Computed values

According to HSE06 ΔSCF on r2SCAN geometries, a Ti-on-Mo substitution in 2H-molybdenum disulfide (2H polytype, at the measured lattice, charge -2, atom: S with 1 Ti at 2.40 Å and 2 Mo at 2.41 Å, 2.4 Å from the defect) (remark: such values missed their lab check, which had only other elements) has a core-level S 2p binding-energy shift (relative to the perfect crystal) of -1.37 eV. According to PBEsol ΔSCF on r2SCAN geometries, H in an interstitial position in 2H-tungsten disulfide in P63/mmc, No. 194 (2H polytype, at the measured lattice, charge -1, atom: S with 1 H at 1.47 Å and 3 W at 2.42 to 2.71 Å, 1.5 Å from the defect) (remark: such values missed their lab check, which had only other elements) has a core-level S 2p binding-energy shift (relative to the perfect crystal) of -0.16 eV.